First-principles data

Al at the Σ5 (310)[001] symmetric tilt grain boundary in fcc Rh, 1.09 solute atoms per nm² by DFT-r2SCAN (remark: this method missed its lab check) -> segregation energy at the most favorable segregation site, referenced to the lowest-energy bulk Rh site (negative means segregation is favorable) -0.15 eV